compound  symmetry  system  theory  remark  result
MoCr₂C  Cmcm  -  r2SCAN meta-GGA  metallic, and in good metals electrons carry most of the heat  bulk/shear modulus ratio 2.01; longitudinal sound velocity 7.97 km/s; shear sound velocity 4.36 km/s; mean sound velocity v_m 4.86 km/s; Θ_D 662 K; minimum lattice thermal conductivity 1.9 W/(m·K)
Ta₂Fe₅GaB₂  P4/mbm  -  r2SCAN meta-GGA  -  number of 5d electrons per tantalum atom in filled states 3.9; Ta 5d-band center vs. E_F (occupied states) -3.04 eV; number of 3d electrons per iron atom in filled states 6.9; Fe 3d-band center vs. E_F (occupied states) -2.18 eV; number of 4s electrons per gallium atom in filled states 1.1; Ga 4s-band center vs. E_F (occupied states) -7.55 eV
MnFe₄IrSi₂  P-4m2  -  r2SCAN meta-GGA  metallic, and in good metals electrons carry most of the heat  bulk/shear modulus ratio 3.05; longitudinal sound velocity 5.51 km/s; shear sound velocity 2.63 km/s; mean sound velocity v_m 2.96 km/s; Θ_D 386 K; minimum lattice thermal conductivity 1.2 W/(m·K)
NbMnRhGa  F-43m  -  r2SCAN meta-GGA  -  cell volume per atom 15 Å^3/atom
TaVW₂S₈  Pmm2  -  r2SCAN+rVV10  metallic, and in good metals electrons carry most of the heat  bulk/shear modulus ratio 1.59; longitudinal sound velocity 4.03 km/s; shear sound velocity 2.35 km/s; mean sound velocity v_m 2.61 km/s; Θ_D 295 K; minimum lattice thermal conductivity 0.70 W/(m·K)
Ba₃Sr₂Sb₃  P6₃/mcm  121Sb Mössbauer effect  r2SCAN+rVV10  -  antimony isomer shift referenced to InSb 1.14 mm/s; nuclear quadrupole coupling constant of antimony 4.21 mm/s; EFG V_zz (Sb) -9.61 ×10²¹ V/m²; η of the EFG at Sb 0.12
HfZrMnRu  P4mm  -  r2SCAN meta-GGA  -  absolute local spin moment on Hf including SOC 0.29 μB; absolute local spin moment on Zr including SOC 0.39 μB; absolute local spin moment on Mn including SOC 3.17 μB; total spin magnetic moment with spin-orbit coupling 1.92 μB per formula unit
Pd₂AgAu  P4/mmm  -  r2SCAN meta-GGA  -  maximum ρλ over the transport axes 11.2 ×10⁻¹⁶ Ω m²